Relaxed structures from a DFT study of these cases:
- the reaction Al* + en(g) → Al(en)* (en = ethylenediamine) at a top Al atom (originally bonded to 6 F) on α-AlF3(01-12) at its sixfold site
- the reaction Al(en)* + 3 F* → Al vacancy + AlF3(en)(g) (en = ethylenediamine) at a top Al atom (originally bonded to 6 F) on α-AlF3(01-12) at its sixfold site
- the reaction Al* + 3 F* → Al vacancy + AlF3(g) at a top Al atom (originally bonded to 6 F) on α-AlF3(01-12) at its sixfold site
- the reaction Al* + 3 F* + en(g) → Al vacancy + AlF3(en)(g) (en = ethylenediamine) at a top Al atom (originally bonded to 6 F) on α-AlF3(01-12) at its sixfold site
- the vacancy left by removing a top Al atom (originally bonded to 6 F) and 3 F on α-AlF3(01-12) at its sixfold site
- the etch reaction AlF3(s) + en(g) → AlF3(en)(g) (en = ethylenediamine) of bulk AlF3 (R-3c)
- a top Al atom (originally bonded to 6 F) carrying 1 en (en = ethylenediamine) on α-AlF3(01-12) at its sixfold site

They can include metastable forms and reference structures, such as a clean host or a free molecule. Learned potentials proposed many of the starting structures, and made any amorphous part.

A slab (Al48C2F144H8N2), relaxed in r2SCAN+rVV10 with the first 56 atoms held:
204
Lattice="13.872 0 0 0.5614 13.8607 0 0 0 30" pbc="T T F"
F 6.68 0.451 6
F 13.616 0.451 6.001
F 3.353 3.916 6
F 10.285 3.914 6.001
F 6.958 7.379 6.001
F 13.898 7.383 6
F 3.633 10.847 6
F 10.57 10.849 6
F 1.965 0.369 7.363
F 8.901 0.369 7.363
F 3.991 1.794 7.396
F 10.927 1.794 7.397
F 5.574 3.834 7.363
F 12.509 3.834 7.362
F 0.663 5.26 7.395
F 7.6 5.259 7.396
F 2.246 7.3 7.363
F 9.181 7.299 7.362
F 4.272 8.725 7.396
F 11.207 8.725 7.395
F 5.854 10.765 7.363
F 12.791 10.765 7.363
F 0.944 12.19 7.396
F 7.88 12.19 7.396
Al 0.153 0.141 7.579
Al 7.089 0.141 7.579
Al 3.762 3.606 7.579
Al 10.697 3.606 7.58
Al 0.434 7.072 7.579
Al 7.37 7.071 7.579
Al 4.042 10.536 7.579
Al 10.978 10.537 7.579
Al 3.605 0.18 7.966
Al 10.541 0.18 7.967
Al 0.277 3.646 7.966
Al 7.214 3.645 7.967
Al 3.886 7.111 7.966
Al 10.822 7.111 7.965
Al 0.559 10.576 7.966
Al 7.494 10.576 7.966
F 6.93 1.913 8.076
F 13.866 1.913 8.076
F 2.002 3.298 8.083
F 8.938 3.297 8.086
F 3.603 5.378 8.076
F 10.539 5.378 8.075
F 5.611 6.763 8.085
F 12.546 6.763 8.082
F 7.211 8.843 8.075
F 14.147 8.843 8.077
F 2.283 10.227 8.084
F 9.219 10.228 8.083
F 3.883 12.308 8.076
F 10.819 12.308 8.077
F 5.891 13.693 8.084
F 12.827 13.693 8.084
F 4.146 3.335 9.416
F 0.813 6.803 9.417
F 7.745 6.81 9.424
F 4.427 10.267 9.42
F 11.355 10.263 9.417
F 8.021 13.733 9.417
F 11.049 3.363 9.471
F 1.076 13.743 9.451
F 3.311 0.606 9.616
F 10.244 0.612 9.61
F 6.919 4.078 9.616
F 13.838 4.061 9.613
F 3.569 7.54 9.613
F 10.507 7.519 9.619
F 7.178 11.005 9.614
F 14.112 10.998 9.613
F 2.136 4.063 10.849
F 5.47 0.612 10.898
F 0.684 2.002 10.907
F 7.604 2.019 10.881
F 4.273 5.484 10.877
F 11.206 5.476 10.95
F 5.731 7.537 10.874
F 12.669 7.532 10.871
F 0.946 8.939 10.866
F 7.879 8.954 10.877
F 2.415 10.985 10.868
F 9.344 11 10.883
F 4.584 12.408 10.878
F 11.495 12.402 10.857
F 12.398 0.577 10.969
F 9.069 4.071 10.955
Al 7.213 0.28 11.132
Al 3.877 3.74 11.129
Al 0.545 7.201 11.133
Al 7.483 7.213 11.14
Al 4.165 10.672 11.13
Al 11.1 10.669 11.129
Al 0.294 0.266 11.201
Al 10.822 3.735 11.248
Al 10.669 0.27 11.33
Al 0.42 3.739 11.343
Al 4.019 7.21 11.345
Al 0.699 10.663 11.337
Al 7.63 10.68 11.344
Al 3.756 0.278 11.35
Al 7.35 3.755 11.353
Al 10.955 7.207 11.358
F 3.497 2.039 11.62
F 10.416 2.012 11.629
F 5.592 3.422 11.591
F 12.556 3.393 11.613
F 7.086 5.521 11.615
F 14.037 5.51 11.598
F 2.267 6.89 11.611
F 9.195 6.903 11.62
F 3.775 8.976 11.616
F 10.702 8.981 11.605
F 12.814 10.345 11.612
F 5.879 10.35 11.618
F 7.372 12.442 11.616
F 14.331 12.41 11.625
F 2.589 13.778 11.603
F 9.476 13.791 11.566
F 0.075 0.672 12.936
F 6.985 0.744 12.898
F 3.58 4.201 12.868
F 7.162 7.694 12.877
F 14.114 7.676 12.873
F 3.851 11.147 12.868
F 10.801 11.152 12.875
F 0.874 3.529 13.037
F 10.576 4.122 12.996
F 4.197 0.013 13.071
F 7.68 3.481 13.069
F 4.409 6.935 13.067
F 11.354 6.982 13.069
F 1.093 10.344 13.055
F 8.018 10.399 13.067
F 11.449 13.768 13.065
F 11.147 2.034 14.326
F 12.703 4.173 14.323
F 1.308 12.47 14.342
F 2.186 0.669 14.357
F 5.708 4.14 14.418
F 7.856 5.639 14.436
F 2.396 7.605 14.401
F 9.316 7.625 14.408
F 4.567 9.078 14.382
F 11.504 9.082 14.389
F 6.013 11.046 14.436
F 12.96 11.037 14.437
F 8.161 12.546 14.351
F 4.307 2.149 14.488
Al 3.973 3.895 14.52
F 0.969 5.637 14.454
Al 0.65 7.359 14.521
Al 7.584 7.371 14.522
Al 4.271 10.807 14.504
Al 11.213 10.796 14.509
Al 7.297 0.412 14.558
Al 0.453 0.374 14.678
Al 10.879 0.355 14.838
F 9.052 0.582 14.844
Al 10.984 3.838 14.784
Al 3.888 0.399 14.891
Al 0.526 3.88 14.86
Al 7.48 3.882 14.898
Al 4.154 7.339 14.896
Al 11.086 7.326 14.902
Al 0.869 10.786 14.859
Al 7.783 10.804 14.89
F 13.158 13.813 14.864
F 0.176 2.111 14.974
F 9.215 3.527 15.033
F 5.68 0.064 15.144
F 7.125 2.062 15.115
F 2.358 3.543 15.078
F 3.832 5.545 15.131
F 10.732 5.595 15.086
F 5.954 7.048 15.104
F 12.902 7.042 15.107
F 0.531 9.009 15.15
F 2.66 10.454 15.11
F 9.58 10.489 15.079
F 4.128 12.45 15.121
F 7.448 9.02 15.153
F 11.091 12.425 15.218
F 11.353 3.425 16.404
F 3.526 0.734 16.505
F 0.336 4.193 16.491
F 7.161 4.247 16.496
F 3.862 7.784 16.476
F 10.814 7.83 16.472
F 0.598 11.244 16.47
F 7.546 11.294 16.47
N 0.631 0.142 16.64
N 11.044 0.781 16.764
H 11.166 1.814 16.809
H 1.177 12.998 16.847
H 1.565 0.472 16.903
H 10.162 0.604 17.239
H 13.408 1.861 17.232
H 12.771 12.94 17.288
C 13.498 0.814 17.53
C 12.126 0.126 17.584
H 0.032 0.806 18.542
H 11.794 0.145 18.622

A slab (Al48C2F144H8N2), relaxed in r2SCAN+rVV10 with the first 56 atoms held:
204
Lattice="13.872 0 0 0.5614 13.8607 0 0 0 30" pbc="T T F"
F 6.68 0.451 6
F 13.616 0.451 6.001
F 3.353 3.916 6
F 10.285 3.914 6.001
F 6.958 7.379 6.001
F 13.898 7.383 6
F 3.633 10.847 6
F 10.57 10.849 6
F 1.965 0.369 7.363
F 8.901 0.369 7.363
F 3.991 1.794 7.396
F 10.927 1.794 7.397
F 5.574 3.834 7.363
F 12.509 3.834 7.362
F 0.663 5.26 7.395
F 7.6 5.259 7.396
F 2.246 7.3 7.363
F 9.181 7.299 7.362
F 4.272 8.725 7.396
F 11.207 8.725 7.395
F 5.854 10.765 7.363
F 12.791 10.765 7.363
F 0.944 12.19 7.396
F 7.88 12.19 7.396
Al 0.153 0.141 7.579
Al 7.089 0.141 7.579
Al 3.762 3.606 7.579
Al 10.697 3.606 7.58
Al 0.434 7.072 7.579
Al 7.37 7.071 7.579
Al 4.042 10.536 7.579
Al 10.978 10.537 7.579
Al 3.605 0.18 7.966
Al 10.541 0.18 7.967
Al 0.277 3.646 7.966
Al 7.214 3.645 7.967
Al 3.886 7.111 7.966
Al 10.822 7.111 7.965
Al 0.559 10.576 7.966
Al 7.494 10.576 7.966
F 6.93 1.913 8.076
F 13.866 1.913 8.076
F 2.002 3.298 8.083
F 8.938 3.297 8.086
F 3.603 5.378 8.076
F 10.539 5.378 8.075
F 5.611 6.763 8.085
F 12.546 6.763 8.082
F 7.211 8.843 8.075
F 14.147 8.843 8.077
F 2.283 10.227 8.084
F 9.219 10.228 8.083
F 3.883 12.308 8.076
F 10.819 12.308 8.077
F 5.891 13.693 8.084
F 12.827 13.693 8.084
F 4.14 3.342 9.417
F 0.813 6.806 9.422
F 7.745 6.809 9.421
F 4.421 10.271 9.423
F 11.36 10.256 9.414
F 1.099 13.725 9.411
F 11.052 3.357 9.47
F 8.007 13.749 9.457
F 3.314 0.614 9.614
F 10.229 0.609 9.607
F 6.92 4.062 9.618
F 13.841 4.073 9.613
F 3.567 7.544 9.613
F 10.508 7.517 9.618
F 7.177 10.998 9.614
F 14.115 11.003 9.614
F 11.512 12.393 10.84
F 12.402 0.587 10.867
F 0.684 2.011 10.862
F 7.605 2.009 10.931
F 2.13 4.074 10.863
F 4.271 5.493 10.874
F 11.208 5.469 10.947
F 5.729 7.543 10.877
F 12.671 7.526 10.869
F 0.945 8.949 10.878
F 7.879 8.945 10.876
F 2.412 11 10.879
F 9.346 10.984 10.876
F 4.559 12.417 10.876
F 5.47 0.601 10.972
F 9.073 4.059 10.955
Al 0.278 0.278 11.119
Al 3.876 3.75 11.131
Al 0.546 7.205 11.138
Al 7.483 7.208 11.137
Al 4.164 10.678 11.136
Al 11.099 10.665 11.123
Al 7.229 0.269 11.213
Al 10.824 3.727 11.247
Al 3.74 0.29 11.344
Al 10.689 0.26 11.319
Al 0.421 3.743 11.349
Al 4.018 7.218 11.346
Al 0.697 10.676 11.342
Al 7.631 10.669 11.345
Al 7.348 3.749 11.353
Al 10.957 7.2 11.355
F 10.439 1.998 11.638
F 3.479 2.053 11.608
F 5.585 3.428 11.593
F 12.562 3.387 11.609
F 7.082 5.521 11.597
F 14.041 5.508 11.618
F 2.265 6.896 11.612
F 9.197 6.897 11.616
F 3.767 8.983 11.615
F 10.711 8.976 11.605
F 5.876 10.349 11.616
F 12.816 10.351 11.615
F 7.384 12.416 11.632
F 14.32 12.44 11.613
F 2.546 13.811 11.59
F 9.52 13.765 11.595
F 13.857 0.751 12.862
F 3.573 4.222 12.868
F 7.163 7.675 12.879
F 14.112 7.684 12.875
F 3.871 11.15 12.879
F 10.786 11.155 12.862
F 7.052 0.665 12.969
F 10.596 4.113 12.996
F 11.653 13.758 13.037
F 4.034 0.01 13.065
F 0.85 3.463 13.057
F 7.673 3.534 13.065
F 4.398 6.946 13.07
F 11.366 6.972 13.063
F 1.1 10.402 13.063
F 8.006 10.355 13.072
F 11.248 2.033 14.325
F 4.264 2.158 14.419
F 12.717 4.134 14.354
F 0.957 5.63 14.415
F 2.386 7.605 14.429
F 9.322 7.618 14.371
F 4.543 9.086 14.387
F 11.531 9.078 14.371
F 12.959 11.065 14.381
F 1.268 12.549 14.367
F 8.221 12.471 14.373
Al 0.403 0.426 14.496
F 9.129 0.634 14.539
F 2.131 0.67 14.541
Al 3.966 3.902 14.518
F 5.697 4.166 14.462
F 7.864 5.633 14.497
Al 0.642 7.358 14.524
Al 7.59 7.362 14.523
Al 4.261 10.817 14.526
Al 11.224 10.792 14.487
F 6.015 11.026 14.52
Al 7.36 0.362 14.723
Al 10.871 0.366 14.799
Al 10.986 3.829 14.79
Al 3.902 0.399 14.89
Al 0.535 3.88 14.898
Al 7.478 3.86 14.892
Al 4.15 7.343 14.903
Al 11.086 7.323 14.889
Al 0.847 10.806 14.882
Al 7.808 10.778 14.888
F 6.193 13.837 14.912
F 7.078 2.093 15.024
F 9.222 3.487 14.998
F 12.659 0.026 15.082
F 0.214 2.052 15.123
F 2.349 3.549 15.085
F 3.812 5.554 15.133
F 10.738 5.588 15.077
F 12.899 7.035 15.116
F 5.95 7.053 15.093
F 0.512 9.019 15.131
F 2.633 10.481 15.107
F 9.612 10.459 15.09
F 4.096 12.454 15.141
F 7.47 9.002 15.173
F 11.101 12.44 15.171
F 11.288 3.419 16.421
F 10.783 7.839 16.449
F 3.816 0.771 16.522
F 7.224 4.157 16.523
F 0.337 4.266 16.502
F 3.885 7.791 16.487
F 7.621 11.229 16.512
F 0.529 11.283 16.454
N 7.459 0.134 16.708
N 10.791 0.794 16.732
H 10.845 1.832 16.797
H 8.047 12.993 16.936
H 6.515 0.417 16.977
H 11.697 0.494 17.087
H 8.458 1.929 17.202
C 8.399 0.903 17.571
H 10.279 13.049 17.583
C 9.778 0.273 17.693
H 7.971 0.954 18.573
H 10.147 0.474 18.7

A slab (Al48C2F144H8N2), relaxed in r2SCAN+rVV10 with the first 56 atoms held:
204
Lattice="13.872 0 0 0.5614 13.8607 0 0 0 30" pbc="T T F"
F 6.68 0.451 6
F 13.616 0.451 6.001
F 3.353 3.916 6
F 10.285 3.914 6.001
F 6.958 7.379 6.001
F 13.898 7.383 6
F 3.633 10.847 6
F 10.57 10.849 6
F 1.965 0.369 7.363
F 8.901 0.369 7.363
F 3.991 1.794 7.396
F 10.927 1.794 7.397
F 5.574 3.834 7.363
F 12.509 3.834 7.362
F 0.663 5.26 7.395
F 7.6 5.259 7.396
F 2.246 7.3 7.363
F 9.181 7.299 7.362
F 4.272 8.725 7.396
F 11.207 8.725 7.395
F 5.854 10.765 7.363
F 12.791 10.765 7.363
F 0.944 12.19 7.396
F 7.88 12.19 7.396
Al 0.153 0.141 7.579
Al 7.089 0.141 7.579
Al 3.762 3.606 7.579
Al 10.697 3.606 7.58
Al 0.434 7.072 7.579
Al 7.37 7.071 7.579
Al 4.042 10.536 7.579
Al 10.978 10.537 7.579
Al 3.605 0.18 7.966
Al 10.541 0.18 7.967
Al 0.277 3.646 7.966
Al 7.214 3.645 7.967
Al 3.886 7.111 7.966
Al 10.822 7.111 7.965
Al 0.559 10.576 7.966
Al 7.494 10.576 7.966
F 6.93 1.913 8.076
F 13.866 1.913 8.076
F 2.002 3.298 8.083
F 8.938 3.297 8.086
F 3.603 5.378 8.076
F 10.539 5.378 8.075
F 5.611 6.763 8.085
F 12.546 6.763 8.082
F 7.211 8.843 8.075
F 14.147 8.843 8.077
F 2.283 10.227 8.084
F 9.219 10.228 8.083
F 3.883 12.308 8.076
F 10.819 12.308 8.077
F 5.891 13.693 8.084
F 12.827 13.693 8.084
F 4.145 3.341 9.417
F 0.824 6.796 9.414
F 7.742 6.81 9.429
F 4.429 10.266 9.414
F 1.077 13.747 9.449
F 8.017 13.739 9.417
F 11.045 3.347 9.463
F 11.324 10.281 9.475
F 3.307 0.614 9.613
F 10.242 0.596 9.613
F 6.918 4.087 9.616
F 13.834 4.063 9.613
F 3.577 7.538 9.617
F 10.465 7.556 9.587
F 7.21 11.006 9.619
F 14.121 10.991 9.613
F 2.131 4.073 10.85
F 12.671 7.517 10.823
F 5.463 0.624 10.892
F 0.678 2.009 10.909
F 7.596 2.029 10.877
F 4.272 5.491 10.879
F 11.196 5.462 10.857
F 5.742 7.545 10.913
F 0.962 8.925 10.867
F 7.887 8.951 10.884
F 2.42 10.987 10.854
F 4.582 12.416 10.871
F 11.49 12.39 10.932
F 12.394 0.58 10.954
F 9.067 4.077 10.963
F 9.357 10.989 10.987
Al 7.205 0.287 11.134
Al 3.872 3.746 11.129
Al 0.551 7.201 11.125
Al 7.492 7.217 11.146
Al 4.164 10.679 11.125
Al 0.286 0.264 11.2
Al 10.818 3.73 11.237
Al 3.751 0.284 11.348
Al 10.665 0.266 11.334
Al 0.418 3.741 11.343
Al 10.954 7.192 11.25
Al 0.709 10.659 11.342
Al 11.113 10.658 11.257
Al 7.344 3.759 11.35
Al 4.018 7.217 11.351
Al 7.629 10.687 11.358
F 3.491 2.048 11.618
F 10.412 2.023 11.625
F 5.587 3.433 11.595
F 12.55 3.408 11.617
F 7.087 5.529 11.622
F 14.029 5.516 11.594
F 2.264 6.889 11.625
F 9.213 6.88 11.606
F 10.723 8.922 11.633
F 3.77 8.979 11.615
F 5.873 10.348 11.594
F 12.847 10.303 11.609
F 14.334 12.407 11.624
F 7.358 12.453 11.614
F 2.584 13.785 11.6
F 9.464 13.809 11.569
F 0.069 0.688 12.929
F 6.965 0.769 12.896
F 3.57 4.212 12.867
F 11.368 6.81 12.947
F 7.263 7.698 12.908
F 14.059 7.659 12.881
F 3.86 11.154 12.86
F 0.86 3.557 13.046
F 10.588 4.161 13.002
F 1.145 10.321 13.041
F 10.898 11.02 13.02
F 4.189 0.029 13.068
F 7.675 3.49 13.07
F 4.418 6.936 13.07
F 7.946 10.4 13.077
F 11.455 13.815 13.052
F 11.148 2.045 14.336
F 12.69 4.197 14.339
F 13.012 11.017 14.346
F 1.322 12.483 14.311
F 2.177 0.699 14.352
F 5.701 4.168 14.419
F 7.876 5.658 14.404
F 2.39 7.61 14.365
F 11.429 8.919 14.354
F 4.571 9.079 14.376
F 8.135 12.577 14.367
F 4.294 2.172 14.487
Al 3.963 3.91 14.519
F 0.923 5.665 14.492
Al 0.651 7.386 14.525
Al 4.258 10.816 14.503
F 5.993 11.056 14.457
Al 7.286 0.44 14.557
Al 11.144 7.232 14.61
Al 7.572 7.374 14.572
Al 0.443 0.373 14.672
F 9.374 7.577 14.737
Al 10.862 0.342 14.827
F 9.03 0.654 14.813
Al 10.987 3.806 14.794
Al 11.278 10.731 14.832
Al 0.85 10.804 14.844
Al 3.872 0.411 14.888
Al 0.519 3.878 14.875
Al 7.47 3.897 14.887
Al 4.143 7.352 14.888
Al 7.775 10.828 14.899
F 13.153 13.826 14.853
F 0.164 2.12 14.976
F 9.217 3.574 15.026
F 9.503 10.459 15.017
F 5.665 0.1 15.145
F 7.105 2.098 15.125
F 2.344 3.566 15.082
F 3.815 5.559 15.127
F 5.943 7.031 15.116
F 12.846 7.066 15.15
F 2.656 10.444 15.091
F 4.106 12.468 15.11
F 11.023 12.497 15.145
F 10.782 5.635 15.181
F 0.525 9.002 15.166
F 7.427 9.01 15.169
F 11.331 3.441 16.423
F 11.645 10.332 16.423
F 3.514 0.755 16.502
F 0.314 4.204 16.501
F 7.183 4.322 16.478
F 3.83 7.792 16.465
F 0.669 11.268 16.461
F 7.505 11.291 16.483
N 0.621 0.125 16.627
N 11.021 0.742 16.764
H 1.176 12.975 16.812
H 1.549 0.462 16.904
H 11.126 1.766 16.864
H 10.141 0.514 17.22
H 13.367 1.813 17.241
H 12.749 12.88 17.216
C 13.471 0.763 17.522
C 12.109 0.055 17.554
H 13.872 0.745 18.535
H 11.778 0.03 18.592
